Simulation summary

TaMoIrRh in No. 47 by r2SCAN => unit cell dimension a 3.887 Å, b-axis lattice constant 3.931 Å, lattice constant c 3.965 Å, crystal density 15.68 g cm⁻³, average nearest-neighbor distance ⟨d_NN⟩ 2.764 Å, mean nearest-neighbour (NN) distance of iridium for a coordination number of 12 2.777 Å
Ti4ZnGaN2 in No. 187, 1 + 1 superlattice by PET-OMAD-S (machine-learned potential) => Voigt–Reuss–Hill shear modulus 88.06 GPa, Young's modulus (Voigt–Reuss–Hill average) 219.1 GPa, maximum zone-centre vibrational frequency of the computational cell 620.1 cm-1, ν_H 0.244, polycrystalline P-wave velocity 6.687 km s⁻¹, polycrystalline transverse sound velocity 3.891 km s⁻¹
LiMgIr4Sn4 in No. 25, 1 + 1 superlattice by PBEsol => average volume per atom 18 Å3/atom
ordered Hf0.5Zr0.5NiCuAl in No. 164, 2 + 2 superlattice by PET-OMat-S (machine-learned potential) => average volume per atom 15 Å3/atom
VCrW6 in Pmmn, 2 + 2 superlattice by OFR2 => DOS near E_F (about ±0.4 eV) 0.506 states/eV per atom
SnGeO4 in Pmma, 2 + 2 superlattice by PBEsol => average ε_∞ 4.197, zero-frequency electronic refractive index (directional average) 2.049
Cd2TeSSe4 in C2/m, 1 + 1 superlattice by SevenNet-0 (machine-learned potential) => ΔE_f -0.1 eV atom⁻¹
chromium dioxide in No. 160 by PBEsol+DMFT => maximum PM-phase persistent d-shell moment 0.049 μ_B, largest instantaneous d-electron local moment 1.758 μ_B
W2CoIr in Pmma, 2 + 2 superlattice by PBEsol => average volume per atom 14 Å3/atom
Ga2B2N3Sb in No. 160 by r2SCAN+rVV10 => DOS near E_F (about ±0.4 eV) 0.095 states/eV per atom
Sc2SeSF2 in No. 99, 1 + 1 superlattice by LDA => direction-averaged hole mass m_h (harmonic mean) 0.479 m₀
MnFe in No. 221 by PBEsol => average volume per atom 11 Å3/atom